Simulation summary

At the HSE06 hybrid DFT level, interstitial Ni in HfO2 in Pca21 shows a Ni–O nearest-neighbour bond length for charge +4 of 1.80 angstrom, a Ni–O nearest-neighbour bond length for charge +3 of 1.79 angstrom, a Ni–O nearest-neighbour bond length for charge +2 of 1.90 angstrom, a Ni–O nearest-neighbour bond length for charge +1 of 1.90 angstrom, a Ni–O nearest-neighbour bond length for charge 0 of 1.82 angstrom and a Ni–O nearest-neighbour bond length for charge -2 of 1.99 angstrom.